DFT results

Crystal  System  Functional  Remark  ΔBE(Ni 2p3/2) vs. the substrate peak [eV]
pristine (010) facet of Pnma NiSi (smallest lattice constant b)  surface Ni atom (bonded to 5 Si, and to Cl of the adsorbate; level with the adsorbate-free surface's top heavy atom) beside reacted MoCl5 (split into Cl4Mo (on Ni and Si) and Cl (on Si)), coverage = 0.89/nm2  PBEsol ΔSCF on r2SCAN+rVV10 geometries  its lab check passed, but had no case like this; the thin slab distorts; the surface is metastable, as it has a lower form; other products may be lower  -1.13